First-principles data

[detailed balance with unit sticking on rev-vdW-DF2] NH3 on the mixed aluminum/iridium-terminated IrAl (110) surface (remark: this method missed its lab check on binding energies): log10 of the desorption rate constant in s⁻¹ (200 °C) = 6.6, log10 of the desorption rate constant in s⁻¹ (300 °C) = 8.1, log10 of the desorption rate constant in s⁻¹ (400 °C) = 9.1
[r2SCAN] a-Ga-Zn-O (cation ratio Ga:Zn = 5:1), O atom (bonded to 3 Ga; 3.58 Å from the defect) at interstitial H (charge +1; as a hydroxyl; nearest metals Ga at 2.3 Å, Ga at 2.4 Å, Ga at 2.5 Å, Ga at 2.5 Å and Ga at 3.1 Å) (remark: not checked against measurements; a learned potential made the glass; without the cell's charged background, about 0.2 eV higher per unit of positive charge; with the core hole its sign may differ): initial-state O 1s binding-energy shift (relative to its element's mean in the defect-free film) = 0.45 eV, initial-state O 1s binding-energy shift (relative to the same atom without the defect) = 0.36 eV